Within r2SCAN+rVV10, trigonal LaZn2Sb2 (space group P-3m1) is found to have a mean Bader atomic volume of lanthanum of 24.4 Å³, a mean Bader atomic volume of zinc of 18.1 Å³ and a mean Bader atomic volume of antimony of 34.8 Å³.